DFT results

Formula, Symmetry, System, Method, Remark, Result, experiment
C2H5Cl, P21/c, under 2 GPa, HSE06+D3(BJ), -, computed smallest direct gap 7.265 eV, -
TeSe2, P41212, -, EV93, -, computed smallest direct gap 1.033 eV, -
SnAs4Se7, P-3m1, -, TASK, -, computed smallest direct gap 0.626 eV, -
Hf4SnS9Se, P3m1, at 8 GPa, r²SCAN+D3(BJ), -, computed smallest direct gap 1.646 eV, -
ordered PbS0.5Te0.5, P4/mmm, -, HSEsol, -, computed smallest direct gap 0.408 eV, -
GaAlMg4O7, P63/mmc, -, HSE, -, computed smallest direct gap 4.842 eV, -
TiSHBr, R3m, -, HSE06+D3, -, computed smallest direct gap 2.229 eV; median energy of the optical transitions 5.433 eV, -
Ca3N2, P63/mmc, -, GW (G0W0 from r²SCAN), -, computed smallest direct gap 2.217 eV; median energy of the optical transitions 5.265 eV, "Ca3N2 (α, anti-bixbyite, Ia-3): band gap 1.55 eV"
HgAg2GeSOTe2, P1, +0.5% equibiaxial strain in (001), HSE, -, computed smallest direct gap 0.310 eV, -
ordered W0.5Mo0.5O3, R3m, "under biaxial strain of -1.5% in the (0001) plane, other dimensions fixed", HSE, -, "computed smallest direct gap 3.257 eV; energy relative to the unstrained cell 7.450 meV/atom; mean in-plane stress, positive in tension -5.514 GPa", -
TaAuS3, Cmcm, -, HSE, doubtful, computed smallest direct gap 0.650 eV, -
AlYGeO5, Pbam, +1.5% equibiaxial strain in (010), HSE, -, computed smallest direct gap 5.833 eV, -